Calculated properties

compound & space group & system & functional & remark & result \\
\hline
La4Bi2AsN2 & C2/m & In replacing Bi (InBi), 1 of 6 replaced & optPBE-vdW & - & density of states within about 0.4 eV of the Fermi energy 0.280 states/eV per atom \\
Hf3Rh2CuGaAl2 & Cm & neutral Rh monovacancy (VRh), 27-atom host supercell, chemical potentials taken from the elemental phases & r²SCAN & - & formation energy 2.86 eV \\
D019 WIr3 & P6_3/mmc & Co replacing Ir (CoIr), 1 of 18 replaced & SOGGA & doubtful: it includes the strain energy of another functional's geometry & substitution energy E_sub 0.39 eV \\
CdZn4Te5 & Cm & - & GGA-PBEsol & - & volume per atom 29.1 Å³/atom \\